First-principles data

the aqueous cleavage of the Si-Cl bond of SiH3-Cl by OH⁻, 3 further explicit waters, etchant at 1 mol/L, direct path with no adduct by LC-ωPBE-D3(BJ)/SMD//B3LYP-D4 (remark: this method missed its lab check; rough, as its top isn't a saddle) => free energy of activation ΔG<sub>act</sub> (25 °C, max. rise from reactants or any prior minimum) 33.5 kJ/mol, log10(k<sub>Eyring</sub>/s⁻¹) per bond at 25 °C with 1 mol/L etchant 6.9
breaking of the Si-Ge bond in a cluster model of SiGe, SiH<sub>2</sub>(OH)-Ge(SiH<sub>3</sub>)<sub>3</sub>, on reaction with OH⁻ in the aqueous phase, reactants plus 3 explicit H2O, etchant conc. 1 M, direct non-adduct route by r²SCAN-D4/SMD//B3LYP-D4 (remark: this method missed its lab check; ωB97M-V's barriers for Ge and SiGe are far above those from measured etch rates) => free energy of activation ΔG<sub>act</sub> (25 °C, max. rise from reactants or any prior minimum) 58.9 kJ/mol, log10(k<sub>Eyring</sub>/s⁻¹) per bond at 25 °C with 1 mol/L etchant 2.5
aqueous cleavage of the B-O bond of B(OH)2-OSi(OH)3 (a cluster model of borosilicate glass) by water (helped by H2PO4⁻), extra explicit waters: 3, etchant: 1 M, mechanism: associative by PBE0-D3(BJ)/SMD//B3LYP-D4 (remark: this method missed its lab check) => free energy of activation ΔG<sub>act</sub> (25 °C, max. rise from reactants or any prior minimum) 24.1 kJ/mol, log10(k<sub>Eyring</sub>/s⁻¹) per bond at 25 °C with 1 mol/L etchant 8.6
solution-phase oxidation by HO<sub>2</sub>⁻ of the Si–Sn linkage in SiF<sub>3</sub>–SnH<sub>3</sub> (a cluster mimicking SiGeSn, with water as solvent), 3 further explicit waters, etchant at 1 mol/L, a second alternative to the lowest path found, multistep oxidation by ωB97M-V/C-PCM//B3LYP-D4 (remark: this method missed its lab check; rough, as a constrained structure stands in for a saddle) => free energy of activation ΔG<sub>act</sub> (25 °C, max. rise from reactants or any prior minimum) 39.4 kJ/mol